r2SCAN+rVV10 run on Al9 Cu4 F2 O22 Sb3 [P-1, No. 2], without spin polarization finished: average volume per atom = 10.0 Å^3/atom
r2SCAN+rVV10 run on Ge2 S1 Se1 [P21/m, No. 11] finished: average volume per atom = 22.1 Å^3/atom
r2SCAN+rVV10 run on C2 Cu1 La1 O6 [P21, No. 4], without spin polarization finished: average volume per atom = 12.5 Å^3/atom
r2SCAN+U run on Ni2SiO5 [P-1] finished: average volume per atom = 11.1 Å^3/atom
r2SCAN meta-GGA run on Nb7C2 [C2/m] finished: average volume per atom = 15.5 Å^3/atom
r2SCAN+rVV10 run on O4 Si1 Sn2 [R-3, No. 148] finished: average volume per atom = 16.9 Å^3/atom
HSE06 hybrid DFT run on Ba1 F8 O2 V2 [I-42d, No. 122] finished: average volume per atom = 32.9 Å^3/atom
r2SCAN meta-GGA run on Be1 Cd3 Cr8 S16 [P63mc, No. 186] finished: average volume per atom = 18.7 Å^3/atom
r2SCAN meta-GGA run on As2 B1 Fe3 Mn3 [P-62m, No. 189] finished: average volume per atom = 11.9 Å^3/atom
r2SCAN meta-GGA run on SiNCl [Pca21] finished: average volume per atom = 18.1 Å^3/atom
r2SCAN+U run on Ni3 O5 Zr1 [Pca21, No. 29] finished: average volume per atom = 10.4 Å^3/atom
r2SCAN meta-GGA run on Mo6 N2 S6 Ti1 [R-3, No. 148] finished: average volume per atom = 16.2 Å^3/atom
r2SCAN meta-GGA run on O11 Zr18 [Cmc21, No. 36], without spin polarization finished: average volume per atom = 15.2 Å^3/atom
r2SCAN+rVV10 run on Cu5 F1 Te2 [I-4c2, No. 120] finished: average volume per atom = 17.0 Å^3/atom
r2SCAN meta-GGA run on Al2 B1 N3 [C2, No. 5] finished: average volume per atom = 9.7 Å^3/atom
r2SCAN meta-GGA run on Hf1 N2 Sn1 [R-3m, No. 166] finished: average volume per atom = 14.0 Å^3/atom
r2SCAN+rVV10 run on Hf1 Mn2 Se4 [Cmmm, No. 65] finished: average volume per atom = 22.3 Å^3/atom
r2SCAN+rVV10 run on Mo1 Se3 [P212121, No. 19] finished: average volume per atom = 23.8 Å^3/atom
r2SCAN+U run on B1 Ni1 O4 Y1 [Pnma, No. 62] finished: average volume per atom = 9.7 Å^3/atom
r2SCAN+rVV10 run on As2 Mg1 Se6 Zr1 [P21/c, No. 14] finished: average volume per atom = 24.2 Å^3/atom
r2SCAN+rVV10 run on N4 Na1 Ta1 W1 [Pnma, No. 62] finished: average volume per atom = 12.7 Å^3/atom
r2SCAN meta-GGA run on Fe2 S8 Si1 Zn3 [Aem2, No. 39] finished: average volume per atom = 20.7 Å^3/atom
r2SCAN meta-GGA run on La3Hf4N3 [P-3] finished: average volume per atom = 20.5 Å^3/atom
r2SCAN meta-GGA run on F1 Nb1 O2 [Imma, No. 74] finished: average volume per atom = 15.2 Å^3/atom